DFT results

Q: What does HSE06 give for Au_Cd (site 2 of 2) in monoclinic Mg3Cd2HgS6 [#8] (1/6 substitution) (remark: doubtful: it includes the strain energy of another functional's geometry)?
A: The substitution energy is 2.9 eV.

Task: estimate the WC result for a neutral Si vacancy (site 2 of 2) in SnSi6C7 [R3] (28-atom cell).
Answer: net spin magnetisation per cell 2 μB and maximum spin magnetic moment on a single atom 0.217 μB

Q: What does LDA give for a (10-11)-oriented surface of trigonal HgAs2 [#164] (5.6 Å slab) (remark: doubtful: it includes the strain energy of another functional's geometry)?
A: The surface energy is 0.5 J/m^2.

Q: What does r2SCAN give for neutral v_Sr (18-fold site) in triclinic SrPt5Sb [#2] (42-atom supercell)?
A: The density of electronic states g(E) within roughly 0.4 eV on either side of the Fermi level is 0.592 states/eV per atom.

Task: estimate the r2SCAN result for Ag_Rh in tetragonal MnRhPt6 [#139] (1/4 substitution) (remark: doubtful).
Answer: density of electronic states g(E) within roughly 0.4 eV on either side of the Fermi level 0.976 states/eV per atom and maximum spin magnetic moment on a single atom 4.120 μB

Q: What does r2SCAN give for Sn_As in orthorhombic Na3AlAs2 [#72] (1/16 substitution)?
A: The a is 6.938 Å, the b lattice parameter is 13.68 Å, the cell length c is 6.181 Å, the mean dopant–neighbour distance over the 2 closest atoms is 2.744 Å and the ΔV_atom/V_atom is 1.233 %.

Task: estimate the MACE-MPA-0 (machine-learned potential) result for neutral v_W (site 1 of 3) in tetragonal TaNb4W5 [#123] (40 atoms per supercell, pure elements as reference).
Answer: energy of formation 2.7 eV

Task: estimate the MS1 result for hexagonal Nb4SnC2P [#187].
Answer: density of electronic states g(E) within roughly 0.4 eV on either side of the Fermi level 0.411 states/eV per atom

Q: What does PBEsol+DMFT give for neutral Mn_Pt (site 1 of 4) in tetragonal La2MnPt9 [#123] (24-atom supercell)?
A: The maximum long-time d-shell magnetic moment in the paramagnetic phase is 4.032 μB and the max. d-shell μ_inst is 4.122 μB.

Task: estimate the PBEsol+D3(BJ) result for Sn_Bi in triclinic SrBiNO5 [#1] (1/4 substitution) (remark: doubtful: it includes the strain energy of another functional's geometry).
Answer: substitution energy 0.2 eV

Q: What does r2SCAN+D4 give for Ca_Li (9-fold site) in monoclinic LiP [#14] (1/32 substitution)?
A: The calculated largest energy gap near the Fermi level is 0.976 eV and the calculated E_LUMO − E_HOMO is 0.000 eV.

Task: estimate the PBEsol+DMFT result for the (010) surface of TlCuTiTe3 [P21/m] (3.9 Å film).
Answer: maximum long-time d-shell magnetic moment in the paramagnetic phase 0.062 μB and max. d-shell μ_inst 1.555 μB

Task: estimate the HSE06 result for CaCo5Zn7 [C2].
Answer: density of electronic states g(E) within roughly 0.4 eV on either side of the Fermi level 0.278 states/eV per atom, spin polarization near the Fermi level 0.43 % and maximum spin magnetic moment on a single atom 2.059 μB

Task: estimate the PET-MAD-S 1.6 (machine-learned potential) result for Ba4IrRh3Sb4F4 [I-42m].
Answer: bulk modulus 54 GPa

Task: estimate the SevenNet-0 (machine-learned potential) result for orthorhombic La4Y4Sn3GeO2 [#38].
Answer: average volume per atom 27 A^3/atom

Q: What does optB88-vdW give for neutral v_S (site 5 of 5) in monoclinic W3MoS5Te3 [#6] (24-atom supercell)?
A: The net spin magnetisation per cell is 0.009 μB and the maximum spin magnetic moment on a single atom is 0.006 μB.